Simulation summary

formula, space group, functional, remark, result
HfSi₂O₆, No. 15, DFT (r2SCAN), -, B0 106 GPa
R-3c IrF3(0001) on R-3c InF3(0001), -, r2SCAN+rVV10 with HSE06 band edges, -, valence band discontinuity ΔEv (positive if higher in the film) 4.26 eV; conduction band discontinuity ΔEc (positive if higher in the film) 1.05 eV
ferroelectric strontium bismuth niobate, -, "an optimally tuned hybrid (PBE-based, with a spin-orbit correction)", -, calculated lowest direct band gap minus fundamental band gap from the optimally tuned hybrid 0.00 eV
rhombohedral RbSmO₂(101̄1) covered by orthorhombic GeS(100), -, r2SCAN+rVV10 with HSE06 band edges, 4f levels left out, valence band discontinuity ΔEv (positive if higher in the film) 1.70 eV; conduction band discontinuity ΔEc (positive if higher in the film) -1.50 eV
P63/mmc Ti2AlC(0001) on Fm-3m NbN(100), -, r2SCAN+rVV10, -, ideal work of separation (W_sep) 3.60 J/m^2; minimum distance across the interface d_min 2.12 Å; Φ(film) − Φ(substrate) 1.57 eV
Al(111)/ZrSe₂ monolayer contact, -, r2SCAN+rVV10 with HSE06 band edges, "this method failed a lab check: a barrier's change between two contacts, against spectra", ΦBn 0.240 eV; ΦBp 0.803 eV
film of orthorhombic ScSi(111) on rhombohedral InGaZnO₄(112̄0), -, r2SCAN+rVV10, -, minimum distance across the interface d_min 1.73 Å; interface dipole barrier 0.136 eV
trigonal ZrTe₂(0001)/cubic Cs₂SnCl₆(110) interface, -, r2SCAN+rVV10 with HSE06 band edges, this method failed a lab check: a barrier's change between two metals on one substrate, ΦBn 0.726 eV; ΦBp 3.19 eV